DFT results

Crystal  Symmetry  Case  Theory  Remark  ⁹¹Zr Fermi contact term A_iso [MHz]
monoclinic ZrO2  P21/c, no. 14  C–Sr defect pair (C_O–Sr_Zr), charge -1, spin 1/2, on the O site with 3 Zr at a mean 2.09 Å, about C1 symmetry, nucleus: Zr with 7 O at 2.05 to 2.27 Å, 3.13 Å from the atom with the most spin  r2SCAN on HSE06 geometries  the isotropic part is numerically unsure by about 3 MHz; the isotropic part lacks core polarization; in a test radical the isotropic part was over 25% off the all-electron value  -14.3
HfZrO4  Pc  La on Hf's site next to Ta on Hf's site, polar orthorhombic phase, Hf and Zr in alternate (001) planes, charge +1, spin 1/2, about C1 symmetry, nucleus: Zr with 7 O at 2.01 to 2.33 Å, 2.1 Å from the atom with the most spin  DD-PBE0 on HSE06 geometries  a lower, rearranged state exists; the isotropic part is numerically unsure by about 3 MHz; the isotropic part lacks core polarization  13.9